DFT results

Formula; Symmetry; System; Method; Volume per atom [Å^3/atom]
GaCu2CoSc4; R-3m, rhombohedral; (10-10)-plane biaxial strain: +2.4%; PET-OMat-S (machine-learned potential); 17.6